{"formula": "RbCdIrBrCl5", "sg": "P1", "xc": "MACE-MPA-0+D3(BJ) (machine-learned potential)", "shear modulus (Hill average) [GPa]": 7.26, "Young's modulus (Hill average) [GPa]": 18.95, "highest zone-centre vibration of the computed cell [cm⁻¹]": 316.0, "energy of mixing from RbCdIrCl6 and RbCdIrBr6 in the P312 structure [meV/atom]": -0.644, "Poisson's ratio (Hill average)": 0.306, "longitudinal speed of sound in a polycrystal [km/s]": 2.557}
{"formula": "tetragonal AlB2N2P", "sg": "I-4m2, tetragonal", "xc": "PET-OMAD-S (machine-learned potential)", "shear modulus (Hill average) [GPa]": 161.8, "Young's modulus (Hill average) [GPa]": 384.5, "elastic constant C11 [GPa]": 433.4, "elastic constant C12 [GPa]": 37.64, "elastic constant C13 [GPa]": 129.3, "elastic constant C33 [GPa]": 393.6}